At the r2SCAN+rVV10 level, monoclinic La4GeBi2Se in P2/m, monoclinic shows a CIELAB lightness L* of 65, a CIE 1976 a* coordinate of -2, a b* coordinate in CIELAB colour space of -3 and a colour coordinate C* (CIELAB) of 3. According to r2SCAN, tetragonal Cu9Zn2Ga in P4/mmm, tetragonal has a CIELAB lightness L* of 86, a CIE 1976 a* coordinate of 9, a b* coordinate in CIELAB colour space of 13 and a colour coordinate C* (CIELAB) of 16. At the r2SCAN level, LaOs4As12 in Im-3 shows a CIELAB lightness L* of 73, a CIE 1976 a* coordinate of 1, a b* coordinate in CIELAB colour space of -3 and a colour coordinate C* (CIELAB) of 3. At the r2SCAN level, cubic Ni2Pd in Fd-3m, cubic shows a CIELAB lightness L* of 84, a CIE 1976 a* coordinate of -2, a b* coordinate in CIELAB colour space of -2 and a colour coordinate C* (CIELAB) of 3.